* the reaction AlCpI2* → AlI2* + (Cp)* on Al-terminated D023-ZrAl3(110): rev-vdW-DF2 Al-C distance in the transition state (breaking bond) 2.36 Å, magnitude of the transition state's imaginary frequency (rigid slab) 15 cm-1, net Bader charge on the adsorbate in the transition state -1.28 e, zero-point correction to the forward barrier -0.03 eV